First-principles data

| Crystal | Symmetry | Functional | Result |
|---|---|---|---|
| MgZrPtGa | F-43m, No. 216 | r²SCAN | electron occupation of the 4d subshell per zirconium atom 3.3; Zr 4d-band center vs. EF (occupied states) -2.94 eV; electron occupation of the 5d subshell per platinum atom 9.0; Pt 5d-band center vs. EF (occupied states) -3.95 eV; electron occupation of the 4s subshell per gallium atom 1.4; Ga 4s-band center vs. EF (occupied states) -7.03 eV |
| Sc8Co2In | C2/m, No. 12 | r²SCAN | electron occupation of the 3d subshell per scandium atom 1.8; Sc 3d-band center vs. EF (occupied states) -1.35 eV; electron occupation of the 3d subshell per cobalt atom 7.9; Co 3d-band center vs. EF (occupied states) -1.96 eV; electron occupation of the 5s subshell per indium atom 1.3; In 5s-band center vs. EF (occupied states) -5.87 eV |
| ZrSi2 | Pnma, No. 62 | r²SCAN | electron occupation of the 4d subshell per zirconium atom 3.3; Zr 4d-band center vs. EF (occupied states) -2.72 eV; electron occupation of the 3p subshell per silicon atom 2.8; Si 3p-band center vs. EF (occupied states) -3.72 eV |
| MgCu5Au6 | Immm, No. 71 | r²SCAN | electron occupation of the 3d subshell per copper atom 9.8; Cu 3d-band center vs. EF (occupied states) -2.55 eV; electron occupation of the 5d subshell per gold atom 9.8; Au 5d-band center vs. EF (occupied states) -4.90 eV |
| Nb3V3Rh2 | Pmm2, No. 25 | r²SCAN | electron occupation of the 4d subshell per niobium atom 4.3; Nb 4d-band center vs. EF (occupied states) -2.46 eV; electron occupation of the 3d subshell per vanadium atom 3.8; V 3d-band center vs. EF (occupied states) -1.67 eV; electron occupation of the 4d subshell per rhodium atom 8.1; Rh 4d-band center vs. EF (occupied states) -3.48 eV |
| CuZnPtO4 | Imma | r2SCAN+U | electron occupation of the 3d subshell per copper atom 9.2; band center ε_3d − E_VBM of occupied Cu states -3.57 eV; electron occupation of the 3d subshell per zinc atom 9.9; band center ε_3d − E_VBM of occupied Zn states -5.41 eV; electron occupation of the 5d subshell per platinum atom 7.6; band center ε_5d − E_VBM of occupied Pt states -3.86 eV |
| CoNi2 | P2_1/m, No. 11 | r²SCAN | electron occupation of the 3d subshell per cobalt atom 7.7; Co 3d-band center vs. EF (occupied states) -2.95 eV; electron occupation of the 3d subshell per nickel atom 8.8; Ni 3d-band center vs. EF (occupied states) -2.42 eV |
| Cu2SnP | Pmmn, No. 59 | r²SCAN | electron occupation of the 3d subshell per copper atom 9.7; Cu 3d-band center vs. EF (occupied states) -3.69 eV; electron occupation of the 5s subshell per tin atom 1.7; Sn 5s-band center vs. EF (occupied states) -7.10 eV; electron occupation of the 5p subshell per tin atom 2.6; Sn 5p-band center vs. EF (occupied states) -3.62 eV |
| Rb3Tl2Cl3F2 | I4/mmm | r2SCAN+rVV10 | electron occupation of the 3p subshell per chlorine atom 5.8; band center ε_3p − E_VBM of occupied Cl states -1.28 eV; electron occupation of the 2p subshell per fluorine atom 5.6; band center ε_2p − E_VBM of occupied F states -2.48 eV |
| Sc2FePd | P4/mmm, No. 123 | r²SCAN | electron occupation of the 3d subshell per scandium atom 1.9; Sc 3d-band center vs. EF (occupied states) -1.84 eV; electron occupation of the 3d subshell per iron atom 6.8; Fe 3d-band center vs. EF (occupied states) -1.95 eV; electron occupation of the 4d subshell per palladium atom 9.3; Pd 4d-band center vs. EF (occupied states) -3.64 eV |
| MnRhIrAl | F-43m, No. 216 | r²SCAN | electron occupation of the 3d subshell per manganese atom 5.5; Mn 3d-band center vs. EF (occupied states) -2.98 eV; electron occupation of the 4d subshell per rhodium atom 8.4; Rh 4d-band center vs. EF (occupied states) -2.99 eV; electron occupation of the 5d subshell per iridium atom 8.2; Ir 5d-band center vs. EF (occupied states) -3.22 eV |
| Li4Mn3HfS8 | R-3m, No. 166 | r²SCAN | electron occupation of the 3d subshell per manganese atom 5.2; Mn 3d-band center vs. EF (occupied states) -3.39 eV; electron occupation of the 5d subshell per hafnium atom 2.6; electron occupation of the 3p subshell per sulfur atom 5.0; S 3p-band center vs. EF (occupied states) -3.30 eV |
| ZrTiC2 | R-3m, No. 166 | r²SCAN | electron occupation of the 4d subshell per zirconium atom 2.8; electron occupation of the 3d subshell per titanium atom 2.6; electron occupation of the 2p subshell per carbon atom 3.3; C 2p-band center vs. EF (occupied states) -2.77 eV |
| Sc3ZrSn2 | P-4m2, No. 115 | r²SCAN | electron occupation of the 3d subshell per scandium atom 1.8; Sc 3d-band center vs. EF (occupied states) -1.42 eV; electron occupation of the 4d subshell per zirconium atom 3.3; Zr 4d-band center vs. EF (occupied states) -1.41 eV; electron occupation of the 5s subshell per tin atom 1.4; Sn 5s-band center vs. EF (occupied states) -7.62 eV |
| La2RhSn2 | C2/m, No. 12 | r²SCAN | electron occupation of the 5d subshell per lanthanum atom 2.0; La 5d-band center vs. EF (occupied states) -2.07 eV; electron occupation of the 4f subshell per lanthanum atom 0.2; La 4f-band center vs. EF (occupied states) -1.39 eV; electron occupation of the 4d subshell per rhodium atom 8.4; Rh 4d-band center vs. EF (occupied states) -2.23 eV |
| SrScGa2 | P4/mmm, No. 123 | r²SCAN | electron occupation of the 3d subshell per scandium atom 1.8; Sc 3d-band center vs. EF (occupied states) -1.88 eV; electron occupation of the 4s subshell per gallium atom 1.4; Ga 4s-band center vs. EF (occupied states) -6.18 eV; electron occupation of the 4p subshell per gallium atom 2.6; Ga 4p-band center vs. EF (occupied states) -2.05 eV |
| Yb6Cu16Al7 | Fm-3m, No. 225 | r²SCAN | electron occupation of the 3p subshell per aluminum atom 2.6; Al 3p-band center vs. EF (occupied states) -2.97 eV |
| C3H10Cd2N2Se2 | Cmc21 | r2SCAN+rVV10 | electron occupation of the 2p subshell per nitrogen atom 4.0; band center ε_2p − E_VBM of occupied N states -5.48 eV; electron occupation of the 1s subshell per hydrogen atom 0.6; band center ε_1s − E_VBM of occupied H states -5.92 eV; electron occupation of the 4d subshell per cadmium atom 10; band center ε_4d − E_VBM of occupied Cd states -7.27 eV |
| Pd5Au2Sn | I4/mmm, No. 139 | r²SCAN | electron occupation of the 4d subshell per palladium atom 9.4; Pd 4d-band center vs. EF (occupied states) -2.50 eV; electron occupation of the 5d subshell per gold atom 9.7; Au 5d-band center vs. EF (occupied states) -3.93 eV; electron occupation of the 5s subshell per tin atom 1.4; Sn 5s-band center vs. EF (occupied states) -7.93 eV |
| HfSbH | P-6m2, No. 187 | r²SCAN | electron occupation of the 1s subshell per hydrogen atom 1.1; band center ε_1s − E_VBM of occupied H states -5.70 eV |
| BaNdZn3GaO7 | P6_3mc, No. 186 | r²SCAN | electron occupation of the 5p subshell per barium atom 5.9; band center ε_5p − E_VBM of occupied Ba states -11.55 eV; electron occupation of the 5d subshell per neodymium atom 1.2; band center ε_5d − E_VBM of occupied Nd states -2.64 eV; electron occupation of the 3d subshell per zinc atom 9.9; band center ε_3d − E_VBM of occupied Zn states -4.33 eV |
| HfBe | Cmcm, No. 63 | r²SCAN | electron occupation of the 5d subshell per hafnium atom 2.8; Hf 5d-band center vs. EF (occupied states) -1.54 eV |
| Sc4InC2Sb | P-6m2, No. 187 | r²SCAN | electron occupation of the 3d subshell per scandium atom 1.7; electron occupation of the 5s subshell per indium atom 1.3; In 5s-band center vs. EF (occupied states) -4.97 eV; electron occupation of the 5p subshell per indium atom 2.4; In 5p-band center vs. EF (occupied states) -1.91 eV; electron occupation of the 2p subshell per carbon atom 3.5 |
| VNi9Si2 | P4/mmm | r²SCAN | electron occupation of the 3d subshell per vanadium atom 3.9; V 3d-band center vs. EF (occupied states) -3.11 eV; electron occupation of the 3d subshell per nickel atom 8.9; Ni 3d-band center vs. EF (occupied states) -2.47 eV; electron occupation of the 3p subshell per silicon atom 3.1; Si 3p-band center vs. EF (occupied states) -5.31 eV |